DFT results

Task: estimate the ωB97X-D3(BJ) result for the transition state for the gas-phase protolysis reaction Ti(CH3O)I3 + CH3OH → Ti(CH3O)2I2 + HI (singlet PES).
Answer: forming H–I bond length 1.89 angstrom and MBO(H···I) for the bond being formed 0.59

Q: What does ωB97X-D3(BJ) give for the transition state for the gas-phase protolysis reaction TaFI4 + HF → TaF2I3 + HI (singlet PES)?
A: The forming H–I bond length is 1.80 angstrom and the MBO(H···I) for the bond being formed is 0.63.

Task: estimate the ωB97X-D3(BJ) result for the reactant complex of the gas-phase protolysis SiH2I2 + HN(CH3)2 → SiH2IN(CH3)2 + HI (singlet).
Answer: hydrogen–iodine distance for the bond that the reaction forms 2.98 angstrom and Mayer bond order (MBO) of the H–I bond created during the reaction 0.00